Computed values

When PuHfO3 (space group Pnma) is calculated with r2SCAN+U, the NN Hf–O separation is 2.09 Å and the NN Pu–O separation is 2.50 Å. When PdAu2F8 (space group P21/c, #14) is calculated with DFT (r2SCAN), the maximum spin moment within an atomic sphere is 1.38 μB, the mean spin-splitting energy over the uppermost 1 eV of the occupied bands is 0.008 eV, the avg. spin splitting (CBM to CBM + 1 eV) is 0.020 eV and the ΔE (lowest non-altermagnetic order minus lowest altermagnetic order) is 1.2 meV per magnetic atom. We ran DFT (r2SCAN) on P2O5 (phosphorus pentoxide) (space group P41212, #92) and found that its formation energy is -2.09 eV per atom. When P4O10 (hexagonal (H form), R3c) is measured, the formation enthalpy is -713.2 kcal/mol (298 K). We ran DFT (r2SCAN) on ScMo (space group P4/nmm) and found that its ⟨V_Bader⟩(Sc) is 14.5 Å^3 and its ⟨V_Bader⟩(Mo) is 24.6 Å^3.